Formula	Case	Method	Remark	Result
interstitial carbon near the 4H-SiC(11-20)/SiO2 interface	in SiO2 (amorphous), d = 0.9 Å from interface 1, bonded neighbours 1 C + 2 Si and 1 C + 2 Si in charge states +2 and -2, respectively	r2SCAN	one site in one model; one charge is only metastable; its depth differs with its charge; the same calculation in HSE06 missed its lab check	+2/+1 trap level above the valence band edge of 4H-SiC -0.27 eV
H-terminated Si(100)-(2×1), one H per surface dimer atom	reaction Si-H* + MoO2Cl2 → Si-MoO2Cl* + HCl at a full inhibitor layer of butylphosphonic acid (bound by BuPO3H2 + H* → PC4H10O3* + H2; 5.1 per nm²), less one molecule per cell,, slab cell with a surface area of 1.18 nm²	r2SCAN+rVV10	not checked against measurements; a higher saddle may lie on the way; from a constrained structure, not a true saddle; the true top may be higher	ETS relative to the separated reactants 1.89 eV; energy barrier with respect to the adsorbed state 2.84 eV; ΔE‡ shift of the TS level by the inhibitor (inhibited − uninhibited, best site on each) 1.24 eV
monoclinic Hf0.5Zr0.5O2 of space group P21/c doped with Y (6.25% of cation sites) and Ge (3.12% of cation sites), compensated by vacancies on 1.56% of O sites	zero pressure, one Zr15Hf14Y2GeO63 SQS	LDA	not checked against measurements	total energy relative to the ferroelectric orthorhombic phase (Pca21) -29.2 meV per formula unit
TiO2 in the amorphous state	one He atom	PBE0-D3(BJ) on r2SCAN+rVV10 geometries	not checked against measurements; a learned potential made the glass	solution energy at the most stable site (relative to the free gas, negative if bound, median of 5 cells) 0.12 eV
gas-phase DEA reaction MoO2F + e⁻ → MoOF⁻ + O	-	B2GP-PLYP-D3(BJ)//ωB97X-D3(BJ)	not checked against measurements	0 K thermochemical threshold energy 5.19 eV
4H-SiC (P63mc) with Te on 2.08% of the Si sites (1.0×10²¹ cm⁻³)	periodic array of neutral dopants, site beside 4 C (hexagonal), at the undoped r2SCAN lattice, site symmetry 3m, no spin-orbit coupling	r2SCAN	not checked against measurements; another form is close in energy, and other methods may prefer it; one dopant per cell can't show mixed charge states	free carriers per dopant in the host bands 0.00
antimony-doped Hf0.5Zr0.5O2, antipolar orthorhombic phase (Pbca), 12.5% of cation sites doped, 3.12% of oxygen sites vacant as compensation	zero pressure, one Hf14Zr14Sb4O62 SQS	LDA	not checked against measurements	total energy relative to the ferroelectric orthorhombic phase (Pca21) 9.7 meV per formula unit
gaseous CoCl(NH2)	name: amidochlorocobalt	binary-encounter-Bethe (BEB) theory on Hartree-Fock orbitals with an ωB97M-V threshold	not checked against measurements; Hartree-Fock's electronic state may differ from DFT's	⟨σ_ion v⟩ for Maxwellian electrons at kT_e = 2 eV 2.1e-16 m³/s; ⟨σ_ion v⟩ for Maxwellian electrons at kT_e = 3 eV 1.8e-15 m³/s; ⟨σ_ion v⟩ for Maxwellian electrons at kT_e = 5 eV 1.2e-14 m³/s; ⟨σ_ion v⟩ for Maxwellian electrons at kT_e = 10 eV 6e-14 m³/s